According to DFT-PBEsol, polar o-ZrO$_2$ with 3.12% of the cations replaced by Zn and 1.56% of the O sites left vacant as compensation (film orientation (001), biaxial strain -2%, alloy model: one Zr$_{31}$ZnO$_{63}$ SQS, domain state: single, tensor axes: 1 = long axis, 3 = P direction from the fluorite reference) (remark: not checked against measurements; functionals disagree widely) has a d$_{33}$,f along the film normal of -2.20 pm/V. At the LAK on r2SCAN geometries level, 4H-SiC (P63mc) with Sb on 2.78% of the C sites (1.3×10²¹ cm⁻³) (periodic array of neutral dopants, site beside 4 Si (hexagonal), at the undoped r2SCAN lattice, site symmetry 3m, no spin-orbit coupling) (remark: not checked against measurements; another form is close in energy, and other methods may prefer it; the valence band edge is ill-defined) shows a calculated mean energy of the Sb p level in the gap (above the valence band edge) of 0.13 eV, a calculated bottom of the Sb p level in the gap (above the valence band edge) of -0.64 eV, a calculated top of the Sb p level in the gap (above the valence band edge) of 0.69 eV, a degree of filling of the antimony p level in the forbidden gap of 100 % and a share on Sb of the Sb p level in the gap of 32 %.